Computed values

Mo(NtBu)2(NMe2)2 adsorbed on amorphous SiO2 with 2.1 OSiMe3 and 2.1 OH per nm², undissociated, 0.69 molecules/nm² by r2SCAN+rVV10 (remark: one small patch, and a learned potential made the glass; the surface is metastable, as it has a lower form) -> shortest nonbonded distance from adsorbate H to surface O 2.31 Å, largest change in Mo-N bond length on adsorption -0.010 Å
Ru(EtCp)2 adsorbed on hydroxylated α-Al2O3(0001), with 15.3 bridging OH per nm², coverage 0.73 per nm², intact by r2SCAN+rVV10 -> shortest nonbonded distance from adsorbate H to surface O 2.11 Å, largest change in Ru-C bond length on adsorption 0.021 Å
(2,4-dimethylpentadienyl)(ethylcyclopentadienyl)ruthenium adsorbed on 4H-SiC(0001), with one OH on each top Si atom, undissociated, 1.02 molecules/nm² by r2SCAN+rVV10 (remark: an idealized termination) -> shortest nonbonded distance from adsorbate H to surface O 2.39 Å, largest change in Ru-C bond length on adsorption -0.026 Å